Calculated properties

dehydrated amorphous SiO2 with strained, exposed Si sites and 1.4 free OH/nm², C atom (bonded to 2 H, N and C; one of 4 alike) of intact adsorbed Zr(NEtMe)4, coverage 0.69 per nm² by r2SCAN on r2SCAN+rVV10 geometries (remark: one small patch, and a learned potential made the glass; the surface is metastable, as it has a lower form; at best metastable, as a reacted form is lower) => ground-state partial charge on C from Bader analysis 0.40 e, C Bader charge (core-hole state, incl. hole charge) -0.72 e, Bader electrons gained by the adsorbate upon core-hole creation (overestimates the charge transfer) 0.07, spread of the C 1s initial-state shifts across like atoms (highest minus lowest) 0.16 eV
Ga-doped rocksalt Zn0.67Mg0.33O with Ga on 4.17% of cation sites and charge-compensating cation vacancies on 2.08%, stress-free, one quasi-random Zn29Mg16Ga2O48 cell by HSE06 on r2SCAN+rVV10 geometries (remark: this method missed its lab check) => calculated energy gap (counting any defect levels) 3.61 eV
a-In-Zn-O (cation ratio In:Zn = 1:5), O atom (of a hydroxyl; neighbours Zn at 2.04 Å (which has 4 O), Zn at 2.06 Å (4 O), In at 2.47 Å (6 O); H at 0.989 Å; 0.99 Å from the defect) at interstitial H (charge +1; as a hydroxyl; nearest metals Zn at 2.4 Å, Zn at 2.4 Å, Zn at 2.5 Å, In at 2.7 Å and Zn at 2.7 Å), 1 eV broadening, energy scale calibrated to ZnO's measured peak by LAK with a full core hole on r2SCAN geometries (remark: not checked against measurements; a learned potential made the glass) => oxygen K-edge photoabsorption cross section at peak 1 of 3 0.97 Mb, absolute height of the 2nd of 3 peaks in the oxygen K-edge absorption spectrum 1.40 Mb, O K-edge absorption cross section at the 3rd of 3 peaks 0.39 Mb
alpha-Al2O3, Ca_Al–Y_Al pair, charge 0, spin 1/2, about C1 symmetry, nucleus: Ca with 6 O at 2.04 to 2.47 Å, part of the defect, 2.47 Å from the atom with the most spin by HSE (remark: the isotropic part lacks core polarization) => Ca-43 hyperfine principal value with the smallest modulus 2.73 MHz, principal ⁴³Ca hyperfine coupling of middle magnitude 4.70 MHz, principal ⁴³Ca hyperfine coupling largest in magnitude 4.83 MHz
the gas-phase addition WOF4 + Si2H6 → W(SiH3O)(SiH3)F4 by PBE0-D3(BJ)//ωB97X-D3(BJ) (ωB97X-V for some structures) (remark: not checked against measurements) => activation enthalpy at 298 K relative to the separated reactants on the singlet surface 152.9 kJ mol⁻¹
tetragonal Nb4N3 in #139, Ta diffusion via vacancies, on Nb's site, paired with a vacancy of Nb by RPBE on r2SCAN geometries (remark: not checked against measurements; activation energies built on it missed their lab check) => barrier to migration parallel to the (001) plane 3.31 eV, upper-bound activation energy for migration in three dimensions 4.20 eV, highest transition-state energy among the impurity hops, referenced to the ground-state impurity–vacancy complex 3.31 eV
rhombohedral LaAlO3 in R-3c, Zn on Al's site, charge -1, atom: O with 1 Al at 1.83 Å, 1 Zn at 2.03 Å and 4 La at 2.44 to 2.90 Å, 2.0 Å from the defect by r²SCAN => ground-state q_Bader(O) -1.47 e, defect-induced change in the Bader charge on oxygen 0.09 e
wurtzite GaN in P63mc, Al on Ga's site next to interstitial Be, charge +2, Cs symmetry, local vibrational mode: the highest of 10 found about its light atoms by PBEsol at r2SCAN's lattice (remark: further local modes may be missing) => harmonic frequency 841 cm⁻¹
Aurivillius-phase Ta2Bi2SrO9 in #36, C_Ta by HSE => nearest-neighbor C-O distance (charge state +3) 1.27 angstrom, Δr(C) from the lattice site, q = +3 1.21 angstrom, nearest-neighbor C-O distance (charge state -1) 1.25 angstrom, Δr(C) from the lattice site, q = -1 1.25 angstrom
cubic Mo3Si in #223, Cd diffusion via vacancies, on Mo's site, paired with a vacancy of Mo by optB86b-vdW on r2SCAN geometries (remark: the same calculation in r2SCAN missed its lab check; an upper bound) => extrinsic diffusion activation energy (fixed vacancy concentration) 1.79 eV
monoclinic Ga2O3, Ti_Ga–V_Ga pair, charge +1, spin 1/2, on the Ga site with 4 O at a mean 1.84 Å and the Ga site with 4 O at a mean 1.84 Å, about C2 symmetry, nucleus: Ga with 6 O at 1.91 to 2.09 Å, 4.48 Å from the atom with the most spin, mean of 2 alike by DD-PBE0 on HSE06 geometries (remark: the ground state is unsure; may be spin-contaminated; the isotropic part lacks core polarization) => A_iso(⁶⁹Ga) 32.9 MHz, ⁶⁹Ga anisotropic hyperfine parameter b (A∥ = a + 2b) -0.16 MHz
elementary step CH3CH(CH3)OH* → CH3CH(CH2)OH* + H* on Mo(110) precovered with 2.3 cyclopentadienyl groups per nm², 1.75 nm² cell by rev-vdW-DF2 => length of the breaking C-H bond in the transition state 1.48 angstrom, imaginary frequency of the transition state (magnitude, rigid slab) 1046 cm⁻¹, q_Bader(ads) at the TS -0.41 e, E_ZPE(TS) − E_ZPE(IS) -0.17 eV
reaction Ru(cod)(CO)3* → Ru(cyclo[CCH2CH2CHCHCH2CH2CH])(CO)3* + H* on Ru(0001) precovered with 7.5 O per nm², 1.59 nm² cell, cod: 1,5-cyclooctadiene by harmonic transition-state theory on rev-vdW-DF2 (remark: this method missed its lab check on clean surfaces' barriers; may be too fast, as any rise to the separated fragments isn't counted) => log10 of the unblocked reaction probability per gas-surface encounter at 300 °C (no blocking by the layer) 0.0
O vacancy holding one H in amorphous In-Hf oxide (In:Hf = 5:1), mean over sites, Fermi level at the conduction band minimum, against ½O2 and ½H2 by HISS (remark: a learned potential made the glass; not checked against measurements) => E^f (q = +1) 3.61 eV
α-phase AlF3(11-20), reaction Al* + 3 F* + HI(g) → Al vacancy + AlF2I(g) + HF(g) at a top Al atom (originally bonded to 5 F), 1.39 nm² cell by RPBE//r2SCAN+rVV10 (remark: r2SCAN+rVV10 missed its lab check on which materials etch) => overall energy of reaction per atom etched 2.51 eV
a-Ga-Zn-O (cation ratio Ga:Zn = 2:1), Ga atom (bonded to 4 O; 2.30 Å from the defect) at interstitial H (charge +1; as a hydroxyl; nearest metals Ga at 2.3 Å, Ga at 2.6 Å, Ga at 2.7 Å, Ga at 3.1 Å and Ga at 3.3 Å) by r²SCAN (remark: such values missed their lab check; a learned potential made the glass; includes a lasting rearrangement of the glass) => gallium-71 quadrupolar coupling C_Q 18.1 MHz, electric field gradient asymmetry parameter 0.80
clean (110)-oriented InP surface, reaction As (adatom) + P (top layer) → As (top layer) + P (adatom) (an adatom's exchange into the top layer), 1.47 nm² cell by RPBE//r2SCAN+rVV10 (remark: not checked against measurements) => reaction energy ΔE 0.16 eV
amorphous In-Ga-Zn oxide (In:Ga:Zn = 5:1:3), In atom (with a share of the trapped electrons; neighbours O at 2.15, 2.26, 2.27, 2.31 and 2.49 Å; nearest metal Zn at 2.87 Å; 2.91 Å from the defect) at interstitial H (charge -1; as a hydroxyl; nearest metals Zn at 2.3 Å, Zn at 2.4 Å, In at 2.5 Å, Zn at 2.7 Å and Ga at 2.8 Å) by r2SCAN ΔSCF (remark: not checked against measurements; a learned potential made the glass; the structure isn't a minimum in HSE06; it may ionize in a larger cell; metals trap two of the electrons, and in HSE06 such forms are almost never as stable as charge +1; includes a lasting rearrangement of the glass; without the cell's charged background, about 0.2 eV higher per unit of positive charge) => In 3d XPS binding energy shift vs. the mean over In atoms in the defect-free film -0.53 eV
reaction Ni(CH2CHCH2)(Cp)* → Ni(CH2CCH2)(Cp)* + H* on Ni-terminated δ-Ni2Si(100) (axes b < a < c) precovered with 5.7 CH3 per nm², 1.05 nm² cell by harmonic transition-state theory on r2SCAN+rVV10//rev-vdW-DF2 (remark: the same calculation in rev-vdW-DF2 missed its lab check on clean surfaces' barriers; the layer rearranges into a higher form than its reference, and a lower one may exist; any barrier to entering the layer is left out; may be too fast, as any rise to the separated fragments isn't counted) => log10 of the unblocked reaction probability per gas-surface encounter at 300 °C (no blocking by the layer) -4.4
a-In-Zn-O (cation ratio In:Zn = 1:3), random O atom, defect-free by r2SCAN with a full core hole (remark: such values missed their lab check; a learned potential made the glass) => mean O K-edge absorption onset over 56 sites (cross-section threshold 0.25 Mb, 1 eV broadening, calibrated to the measured ZnO peak) 531.87 eV, photon energy at which the O K-edge absorption cross-section rises to 0.25 Mb (lowest of 56 sites, 1 eV broadening, calibrated on the experimental ZnO peak) 530.85 eV, highest site-resolved O K-edge NEXAFS onset (56 sites, threshold of 0.25 Mb, spectra broadened by 1 eV and calibrated to the experimental peak of ZnO) 532.69 eV, O K-edge NEXAFS onset scatter (1σ, N = 56 sites) 0.33 eV, site-averaged oxygen K-edge X-ray absorption onset for the 13 atoms bound to 2 indium and 2 zinc (taken at 0.25 Mb after 1 eV broadening and calibration to the experimental peak of ZnO) 531.75 eV, site-averaged oxygen K-edge X-ray absorption onset for the 4 atoms bound to 3 indium and 1 zinc (taken at 0.25 Mb after 1 eV broadening and calibration to the experimental peak of ZnO) 531.69 eV
OH-terminated amorphous InGaZnO4 (6.9 OH nm⁻²), band of the Ga-O stretch of OH bonded to Ga (one mode per cell) at the reacting site before the step O-H* + SiH3(NiPr2) → O-SiH3* + HNiPr2, 1.2 nm² cell by GGA-PBEsol (remark: not checked against measurements; one small patch, and a learned potential made the glass) => per-cell infrared absorption intensity for light polarized normal to the surface 19 km/mol
gas-phase dissociative ionization e⁻ + GaCl2(NMe2) → GaCl2 + NMe2⁺ (rearranged) + 2 e⁻ by ωB97M-V//ωB97X-D3(BJ) (remark: not checked against measurements) => thermodynamic threshold energy at 0 K 8.89 eV
amorphous In-Ga-Zn oxide (In:Ga:Zn = 3:1:1), O atom (bonded to 3 In and 1 Zn; 2.57 Å from the defect) at an O vacancy holding two H (charge 0; as two H on metals; the missing O was bonded to 4 In; nearest metals In at 2.1 Å, In at 2.2 Å, In at 2.4 Å, In at 2.6 Å and In at 3.8 Å) by r²SCAN (remark: such values missed their lab check; a learned potential made the glass; the structure isn't a minimum in HSE06) => ¹⁷O quadrupolar coupling constant C_Q 2.10 MHz, electric field gradient asymmetry parameter 0.81
ferroelectric orthorhombic HfO2, Ta_Hf–H_i pair, charge -1, spin 1/2, about C1 symmetry, nucleus: O with 3 Hf at 2.05 to 2.14 Å and 1 Ta at 2.73 Å, 2.73 Å from the atom with the most spin by r2SCAN on HSE06 geometries (remark: the electron may be partly the host's own; in a test radical the isotropic part was over 25% off the all-electron value) => isotropic ¹⁷O hyperfine constant A_iso -10.8 MHz, A_dip(¹⁷O) (A∥ = A_iso + 2A_dip) -1.03 MHz
the reactant complex of the gas-phase reaction MoO2Br2 + Si(NH2)3 → MoOBr2 + Si(O)(NH2)3, doublet; second reactant: a molecular model of a K centre, which is a threefold Si with an unpaired electron; surface modeled: silicon nitride by ωB97X-D3(BJ) => ΔS(298 K, 1 bar) relative to separated reactants -167.8 J/(mol K), length of the extra oxygen-hydrogen bond connecting the two reaction partners 1.68 angstrom, MBO(O–H) for the additional bond between reactants 1 and 2 0.12, net charge of the first reactant fragment from Hirshfeld population analysis -0.66 e, excess of spin-up over spin-down electrons on the first reactant's atoms 1.00
amorphous In-Ga-Zn oxide (In:Ga:Zn = 3:1:2), O atom (bonded to 2 In and 2 Zn; 3.36 Å from the defect) at interstitial H (charge +1; as a hydroxyl; nearest metals Zn at 2.4 Å, Zn at 2.5 Å, Zn at 2.7 Å, Zn at 2.8 Å and Ga at 3.1 Å) by r²SCAN (remark: not checked against measurements; a learned potential made the glass; without the cell's charged background, about 0.2 eV higher per unit of positive charge; with the core hole its sign may differ) => initial-state contribution to the O 1s binding energy shift from the average over O atoms in the defect-free film -0.22 eV, initial-state contribution to the O 1s binding energy shift, referenced to the same atom with no defect present -0.26 eV
hydroxylated (0001) slab of hexagonal La2O3 (OH coverage: 10.0 nm⁻²), surface O atom (bonded to 2 H and 2 La; donating an H bond to F, donating an H bond to O; 0.2 Å above the adsorbate-free surface's top heavy atom) beside the adsorbed product of the step O-H* + WF6 → O-WF5* + HF, coverage 0.83 per nm² by HSE06 ΔSCF on r2SCAN+rVV10 geometries (remark: its lab check passed, but had no case like this; one of several forms of this termination; the surface is metastable, as it has a lower form; the product may have lower forms; a little less sure, as it converged slowly) => O 1s core ionization energy (relative to the vacuum level of the surface with no adsorbate, calibrated using one experimental peak) 536.13 eV
cubic In2O3, Mg_In–N_O pair, charge +1, spin 1/2, on the In site with 6 O at a mean 2.19 Å, about C1 symmetry, nucleus: Mg with 5 O at 2.02 to 2.12 Å and 1 N at 2.34 Å, part of the defect, 2.34 Å from the atom with the most spin by PBEsol on HSE06 geometries (remark: the isotropic part lacks core polarization) => isotropic hyperfine constant a(²⁵Mg) 2.61 MHz, anisotropic ²⁵Mg hyperfine coupling constant b (A∥ = a + 2b) -0.24 MHz
elementary step Ir(CH2CHCH2)3* → Ir(CH2CHCH2)2(CH2CHCH)* + H* on O-covered Ir(111) with 5.0 preadsorbed O atoms per nm², 1.61 nm² cell by harmonic transition-state theory on RPBE//rev-vdW-DF2 (remark: the barrier may be far too high, as the top wasn't joined to the reactant; the barrier may be too low, as DFT didn't follow the whole path; no saddle, as the path falls straight to the products; may be too fast, as any rise to the separated fragments isn't counted; the reactant is unbound in this method, so this means little) => log₁₀ of the forward rate constant k_f (s⁻¹) at 200 °C 1.5, log₁₀ of the forward rate constant k_f (s⁻¹) at 300 °C 3.4, log₁₀ of the forward rate constant k_f (s⁻¹) at 400 °C 4.8
a-In-Ga-O (cation ratio In:Ga = 1:1), O atom (neighbours Ga at 1.82 Å (which has 4 O), Ga at 2.08 Å (4 O), In at 2.15 Å (6 O), In at 2.27 Å (6 O); 2.36 Å from the defect) at an O vacancy (charge 0; the missing O was bonded to 1 In and 2 Ga; nearest metals In at 1.5 Å, Ga at 1.8 Å, Ga at 2.5 Å, Ga at 3.0 Å and Ga at 3.6 Å) by LAK with a full core hole on r2SCAN geometries (remark: such values missed their lab check; a learned potential made the glass) => oxygen K-edge absorption threshold shift ΔE relative to the same atom in the absence of the defect -0.62 eV, centre-of-gravity shift of the O K-edge absorption spectrum with respect to the same atom in the defect-free cell -0.33 eV
amorphous In-Zn oxide (In:Zn = 1:2), O atom (bonded to 4 Zn at 1.94 to 1.99 Å), defect-free, quenched sample 5 by r²SCAN (remark: such values missed their lab check; a learned potential made the glass) => ¹⁷O quadrupolar coupling constant C_Q 1.68 MHz, electric field gradient asymmetry parameter 0.44
non-crystalline In–Ga–Zn oxide with [In]:[Ga]:[Zn] = 10:1:1, O atom (bonded to 4 In at 2.10 to 2.28 Å), defect-free, quenched sample 7 by HSE06 on r2SCAN geometries (remark: such values missed their lab check; a learned potential made the glass) => ¹⁷O quadrupolar coupling constant C_Q 1.79 MHz